Computed values

Formula & Space group & Case & Theory & Remark & Result \\
\hline
Lu2Ge2O5 & P-3m1 & at 6 GPa & DFT-PBE & doubtful & hole mass (harmonic mean over directions) 1.509 m_e \\
BaPbZr2O6 & Pmm2 & +3% uniaxial strain along [001] & vdW-DF & doubtful & hole mass (harmonic mean over directions) 1.727 m_e \\
NaCsTe & P4/nmm, No. 129 & - & DFT-PBE & doubtful & hole mass (harmonic mean over directions) 1.228 m_e \\
Pb4GeSe3Te2 & Cm & on the lattice of Pb4SnSe3Te2 & DFT-PBE & - & hole mass (harmonic mean over directions) 0.206 m_e \\
cubic perovskite barium metatitanate & - & -2% uniaxial strain parallel to [001] & DFT (LDA) & doubtful: the differences between the cells may be largely numerical noise or rounding & hole mass (harmonic mean over directions) 1.074 m_e \\
LuInN2 & P3m1 & - & DFT-PBE & doubtful & hole mass (harmonic mean over directions) 1.545 m_e \\
ScAl$_{3}$N$_{4}$ & Pm$\bar{3}$m, No. 221 & - & DFT (r2SCAN) & - & hole mass (harmonic mean over directions) 0.438 m_e \\
SnHfO$_{4}$ & I4$_{1}$/a, No. 88 & using the SnGeO$_{4}$ cell parameters & revTPSS & - & hole mass (harmonic mean over directions) 1.565 m_e \\
Cs$_{5}$RbBr$_{6}$ & P2/m, No. 10 & -0.8% uniaxial strain parallel to [100] & PW91 & doubtful & hole mass (harmonic mean over directions) 1.380 m_e \\
MgH$_{4}$ZnO$_{4}$ & P2/m, No. 10 & - & PBE+D4 & doubtful & hole mass (harmonic mean over directions) 1.348 m_e \\
MgHgZnTe3 & C222 & - & DFT-PBEsol & - & hole mass (harmonic mean over directions) 0.167 m_e; energy relative to the Imm2 order -0.331 meV/atom \\
Sc$_{4}$InGaN$_{6}$ & C2/m, No. 12 & (001) biaxial strain, ε = -1.5% & DFT-PBE & doubtful & hole mass (harmonic mean over directions) 0.402 m_e \\
NaSnP & P63mc & - & AM05 & - & hole mass (harmonic mean over directions) 0.474 m_e \\
HfZr$_{3}$O$_{8}$ & C222, No. 21 & (100) biaxial strain, ε = +3% & DFT (LDA) & doubtful & hole mass (harmonic mean over directions) 1.969 m_e \\
MoCrO$_{6}$ & Amm2, No. 38 & (001) biaxial strain, ε = +2.4% & DFT (r2SCAN) & - & hole mass (harmonic mean over directions) 1.514 m_e \\
W$_{4}$Se$_{5}$Te$_{3}$ & P3m1, No. 156 & -3.6% equibiaxial strain in (0001), other strain components zero & PBE+D3(BJ) & doubtful & hole mass (harmonic mean over directions) 1.996 m_e; energy relative to the unstrained cell 40.21 meV/atom \\